Calculated properties

[HSE06 ΔSCF on r2SCAN+rVV10 geometries] clean (-111)-oriented monoclinic HfO2 surface, N atom (bonded to 2 C and Sn, and to Hf of the surface; one of 2 alike) of intact adsorbed Sn(NMe2)4, at a coverage of 0.76/nm² (remark: its lab check passed, but had no case like this): N 1s binding energy (referenced to the vacuum level of the adsorbate-free surface, calibrated to one measured line) = 403.24 eV